{"compound": "MoPtAl2", "space_group": "P4/mmm", "method": "DFT-HSE06", "density of states within about 0.2 eV of the Fermi level [states/eV per atom]": 0.433, "mean Fermi velocity [10⁵ m/s]": 3.242, "Poisson's ratio (Hill average)": 0.316, "longitudinal speed of sound in a polycrystal [km/s]": 5.592, "transverse speed of sound in a polycrystal [km/s]": 2.900, "elastic Debye temperature [K]": 395.5}
{"compound": "BaAg2GaS4", "space_group": "I-42m, tetragonal", "method": "WC", "density of states within about 0.2 eV of the Fermi level [states/eV per atom]": 0.395}
{"compound": "MgScTiCSn", "space_group": "Pmmm, orthorhombic", "system": "+2.25% uniaxial deformation along [010], cell otherwise fixed", "method": "DFT-r2SCAN", "mean distance to the nearest neighbour [Å]": 2.370, "shortest distance from Ti to its first shell of neighbours [Å]": 2.139, "longest distance from Ti to its first shell of neighbours [Å]": 2.139}
{"compound": "Na3YO3", "space_group": "Pm-3m, cubic", "method": "HSE06+BSE", "refractive index at 589 nm with excitons": 2.020}
{"compound": "Ca2PdCuAl4", "space_group": "Amm2, orthorhombic", "method": "DFT-r2SCAN", "electron-phonon coupling constant λ": 0.330, "electrons' mean free path at 300 K [nm]": 10.28}
{"compound": "Au4Al3", "space_group": "I4/mmm, tetragonal", "method": "DFT-PBEsol", "density of states within about 0.2 eV of the Fermi level [states/eV per atom]": 0.155, "shear modulus (Hill average) [GPa]": 36.27, "Young's modulus (Hill average) [GPa]": 99.92, "Poisson's ratio (Hill average)": 0.377}
{"compound": "MgGeN2", "space_group": "I-42d, tetragonal", "system": "at 3 GPa", "method": "DFT-PBEsol", "remark": "without LO-TO splitting", "highest zone-center phonon [cm⁻¹]": 752}
{"compound": "B3AlP3As", "space_group": "Amm2", "method": "SevenNet-0 (machine-learned potential)", "elastic Debye temperature [K]": 459.0}